1. aluminium nitride, complex of substitutional Ga on the Al site and substitutional O on the N site, most stable configuration of each charge state: HSE06 (remark: not checked against measurements) thermodynamic transition level ε(+1/-1) relative to the valence band maximum at a hydrostatic volumetric strain of -1.5% 4.612 eV, thermodynamic transition level ε(+1/-1) relative to the valence band maximum at a hydrostatic volumetric strain of +1.5% 4.510 eV, Fermi level above E$_{V}$ at which the stable charge state changes between +1 and -1, with -2% biaxial strain in the (001) plane 4.788 eV, Fermi level above E$_{V}$ at which the stable charge state changes between +1 and -1, with +2% biaxial strain in the (001) plane 4.270 eV, defect level E(+1/-1) − E$_{v}$ in the most stable orientation, uniaxially stressed along [100] to -1% strain 4.596 eV, defect level E(+1/-1) − E$_{v}$ in the most stable orientation, uniaxially stressed along [100] to +1% strain 4.502 eV
2. adlayer of dmpd on Ru(10-15), 1.69 nm² cell, dmpd: 2,4-dimethylpentadienyl: rev-vdW-DF2 (remark: not checked against measurements; a forced packing, past saturation) mean energy of formation per adsorbate from CH$_{4}$(g) and H$_{2}$(g) at 3.0 per nm² 5.00 eV
3. gas-phase abstraction reaction of RhCl(CO)$_{2}$ with SiH$_{3}$ to give Rh(CO)$_{2}$ and SiH$_{3}$Cl: CCSD(T)//ωB97X-D3(BJ) (remark: the same calculation in ωB97M-V missed its lab check on activation energies; the saddle lies below the separated products; its basis overbinds saddles with such heavy atoms, so the barrier is probably too low) enthalpy barrier at 298 K with respect to the free reactants on the doublet potential energy surface -135.1 kJ mol⁻¹
4. H$_{3}$O⁺-mediated Si–O bond hydrolysis in Si(OH)$_{2}$F–OSi(OH)$_{3}$ (SiO$_{2}$ cluster model) in aqueous solution, microsolvated by 3 extra waters, 1 mol/L etchant, associative route: PBE0-D3(BJ)/SMD//B3LYP-D4 (remark: this method missed its lab check; probably too high, as the hydronium must stay beside the bond) Gibbs energy of activation at 25 °C taken as the largest increase from the reactants or any preceding minimum 75.6 kJ mol⁻¹, log10(k$_{Eyring}$/s⁻¹) per bond at 25 °C with 1 mol/L etchant -0.5
5. pristine (110) facet of W, ordered monolayer of the amine C12H27N (R-NH2 → RNH2*, R = dodecyl), 4.04 × 10¹⁴ molecules/cm², 2 per cell: optB88-vdW on rev-vdW-DF2 geometries (remark: not checked against measurements) energy of reaction per attached molecule starting from the unfunctionalised substrate and the gas (negative if downhill) -2.48 eV
6. amorphous SiCN:H with a hydrogen content of 21 at.% (simulation cell Si$_{46}$N$_{32}$C$_{26}$H$_{28}$), reaction Si-H + HF → Si-F + H2 of one molecule with one Si-H bond, at one 1.49 Å bond picked as typical, with the attacked Si bonded to H at 1.49, N at 1.81, C at 1.94 and C at 2.13 Å, and the leaving H to 1 Si: r2SCAN+rVV10 (remark: not checked against measurements; the glass is a bond-switching model; this glass's gap and easiest reactions may be those of defects) pre-reaction complex (PRC) formation energy from the free gas molecule and the empty glass host -1.06 eV
7. cyclo[CH(CH2CH3)CH2CH2CH2CH2CH2] adsorbed on Mo(321): rev-vdW-DF2 smallest bond length between C of the adsorbate and Mo of the surface 2.69 Å, smallest bond length between H of the adsorbate and Mo of the surface 2.14 Å, maximum C–C bond distance in the adsorbate 1.54 Å
8. a-Si$_{3}$N$_{4}$ surface bearing 4.3 NH$_{2}$ groups and 4.3 NH groups per nm², reaction N-H* + Ru(tmm)(CO)3 → N-Ru(CO)3(tmm·H)* (Ru(tmm)(CO)3 = tricarbonyl(trimethylenemethane)ruthenium) at a full inhibitor layer of butanoic acid (bound by nPrCOOH + NH2* → C4H7O2* + NH3; 4.3 per nm²), supercell area 1.16 nm², p$_{gas}$ = 10 Pa: transition-state theory on rev-vdW-DF2//r2SCAN+rVV10 (remark: not checked against measurements; from a constrained structure, not a true saddle; its edge-sharing tetrahedra may be unusually reactive; one patch of a glass that a learned potential made; the slab has a lower form; the true top may be higher; with estimated vibrations) log10 of the rate constant from the adsorbed state in s⁻¹ at 250 °C -12.3
9. bixbyite indium sesquioxide (Ia$\bar{3}$), In vacancy defect, In site in a shell of 6 O, mean radius 2.19 Å, charge states +2 and +1 with net moments of 3 μB and 2 μB respectively: HISS (remark: the same atoms are lower as another defect; the spin is unsure) generalized coordinate change ΔQ, charge states +2/+1 3.08 amu^½ Å, maximum atomic displacement between charge states +2 and +1 0.17 Å
10. solution-phase reaction H$_{3}$PO$_{4}$ + GaCl$_{2}$(PH$_{2}$)(H$_{2}$O) → P(O)(OH)$_{2}$(OGaCl$_{2}$(H$_{2}$O)) + PH$_{3}$ (solvent: water), solutes in molecular (undissociated) form, 1 M in pure water, implicit solvation only: PBE0-D3(BJ)/SMD//B3LYP-D4 (remark: checked against only a few measurements) change in Gibbs energy on reaction at 25 °C -33.1 kJ mol⁻¹
11. polar orthorhombic (Pca21) Hf0.5Zr0.5O2 with Y on 3.12% of the cation sites and Ta on 3.12% of the cation sites, stress-free, one quasi-random Hf15Zr15YTaO64 cell, lowest unconstrained path found for polarization reversal in 32 formula units: LDA (remark: not checked against measurements) switching barrier E$_{b}$ 43.6 meV per formula unit
12. otherwise clean silicon (001)-(2×1) surface, reaction SiHCl* → SiCl* + H* (decomposition of an adsorbed fragment; the group's H moves to a surface Si atom that is bonded to its site) bridging neighbouring atoms of two dimers in one row (Si and Si), 2.36 nm² simulation cell: transition-state theory on rev-vdW-DF2//r2SCAN+rVV10 (remark: r2SCAN+rVV10 missed its lab check on barriers; a spin crossing wasn't calculated; a state with two lone dangling bonds may have a lower, spin-polarized form) log10 of the rate constant in s⁻¹ at 400 °C 9.3, log10 of the rate constant in s⁻¹ at 600 °C 10.2, log10 of the rate constant in s⁻¹ at 800 °C 10.8, log10 of the rate constant in s⁻¹ at 1000 °C 11.2
13. germanium, Sb at a substitutional site, most stable configuration of each charge state: HSE06 one third of the trace of the isotropic elastic dipole tensor, Tr(P)/3, in the +1 charge state with the Fermi energy at the valence-band edge (positive if the defect expands the lattice) 5.6 eV
14. gas-phase dissociative ionization e⁻ + GeHMe2Cl → GeHMe2 + Cl⁺ + 2 e⁻: B2GP-PLYP-D3(BJ)//ωB97X-D3(BJ) (remark: not checked against measurements) minimum energy thermochemically required for the reaction at 0 K 17.25 eV
15. Pt(MeCp)Me3 adsorbed on Ir(111), with a quarter layer of O in fcc hollows (2×2), adsorbed as the whole molecule, 0.98 per square nanometre: r2SCAN+rVV10 (remark: not checked against measurements) adsorption energy (negative if bound) -1.45 eV
16. a Si dangling bond (backed by three Si) near the interface of Si2N2O on Si(001), 1.0 Å into the Si from interface 2, total charge 0, reaction: Si-H + H′2 → Si-H′ + HH′: r2SCAN+rVV10 + transition-state theory with a kT/h prefactor (remark: one path at one site in one model; the same calculation in HSE06 missed its lab check) log10 of the ZPE-corrected forward rate constant in s⁻¹ at 125 °C -10.3, log10 of the ZPE-corrected forward rate constant in s⁻¹ at 400 °C -0.6, decadic logarithm of the ZPVE-corrected rate constant of the reverse reaction in s⁻¹ at 125 °C -10.3, decadic logarithm of the ZPVE-corrected rate constant of the reverse reaction in s⁻¹ at 400 °C -0.6
17. the gas-phase reaction InEt2(hmds) + H2O → InEt(hmds)(OH) + C2H6, hmds: bis(trimethylsilyl)amido: transition-state theory on ωB97M(2)//PBE0-D3(BJ) (remark: not checked against measurements; the barrier from the reactants' complex may be much higher) log10(k′/s⁻¹), with k′ the pseudo-first-order rate constant at 100 Pa co-reactant and 200 °C -4.5, log10(k′/s⁻¹), with k′ the pseudo-first-order rate constant at 100 Pa co-reactant and 300 °C -3.3, log10(k′/s⁻¹), with k′ the pseudo-first-order rate constant at 100 Pa co-reactant and 400 °C -2.5
18. an isolated pair of neutral Ar and Y atoms, lowest electronic state found: scalar-relativistic r2SCAN highest occupied orbital eigenvalue ε$_{H}$ at 0.6 Å -2.83 eV, highest occupied orbital eigenvalue ε$_{H}$ at 0.7 Å -2.37 eV, highest occupied orbital eigenvalue ε$_{H}$ at 0.8 Å -2.69 eV, highest occupied orbital eigenvalue ε$_{H}$ at 0.9 Å -3.09 eV, highest occupied orbital eigenvalue ε$_{H}$ at 1 Å -3.85 eV, highest occupied orbital eigenvalue ε$_{H}$ at 1.1 Å -3.25 eV
19. Al(C$_{2}$H$_{5}$)$_{2}$(acetylacetonate) adsorbed on Al/Ir-terminated IrAl(110), acac: acetylacetonate: RPBE//rev-vdW-DF2 (remark: the same calculation in rev-vdW-DF2 missed its lab check; a bond is so stretched that an adsorbate may be little more than its pieces) adsorption energy E$_{ads}$ (negative = bound) 0.74 eV, formation energy relative to Al(s), CH$_{4}$(g), H$_{2}$O(g) and H$_{2}$(g) 8.46 eV
20. aqueous-phase Si–N bond cleavage by H2O, aided by ethylenediamine, in the SiN_x model cluster Si(NH$_{2}$)$_{3}$-NH$_{2}$, microsolvated by 3 extra waters, 1 mol/L etchant, associative route: ωB97M-V/C-PCM//B3LYP-D4 (remark: this method missed its lab check; ωB97M-V's Si-N barriers are far below those from measured etch rates) Gibbs energy of activation at 25 °C taken as the largest increase from the reactants or any preceding minimum 68.0 kJ mol⁻¹, log10(k$_{Eyring}$/s⁻¹) per bond at 25 °C with 1 mol/L etchant 0.9
21. beta-gallia (C2/m), complex of substitutional Al on the Ga site and a H interstitial, charge +1, on the Ga site with 6 O at 1.94 to 2.08 Å, atom: Al with 6 O at 1.87 to 1.98 Å, part of the defect: PBEsol ΔSCF on r2SCAN geometries (remark: such values missed their lab check, which had only other elements) Al 2p BE shift referenced to the aluminum-on-gallium defect with charge 0 0.35 eV
22. gas-phase dissociation ZnCl(dmp) → ZnCl + dmp, dmp: 3-dimethylaminopropyl: r2SCAN-D4//ωB97X-D3(BJ) (remark: not checked against measurements) bond dissociation energy (BDE) at 0 K 3.38 eV
23. SiH$_{4}$/Rh(111) with 1.3 acac nm⁻² preadsorbed, 1.57 nm² cell, acac: acetylacetonate: r2SCAN+rVV10//rev-vdW-DF2 (remark: the same calculation in rev-vdW-DF2 missed its lab check on clean surfaces; it may split as it lands; the slab's lower magnetic state isn't used) adsorption energy E$_{ads}$ (negative = bound) -0.19 eV
24. ordered In$_{0.125}$Al$_{0.875}$N (Cm), Cr interstitial, ordered alloy, at μ_Cr = -1.55 eV with the elemental reference set to zero: r2SCAN with HSE06 band edges (remark: a lower state may be missing; not checked against measurements) ΔE$_{f}$(q = +1) with the Fermi energy at the VBM 4.93 eV, ΔE$_{f}$(q = 0) with the Fermi energy at the VBM 9.04 eV